Task: estimate the PBEsol on HSE06 geometries result for Ti on Al's site next to Zr on Al's site in wurtzite AlN in P63mc (charge +1, spin 1/2, about Cs symmetry).
Answer: total spin population on the Al atoms 0.08 electrons, total spin population on the N atoms 0.15 electrons, total spin population on the Ti atoms 0.66 electrons and total spin population on the Zr atoms 0.10 electrons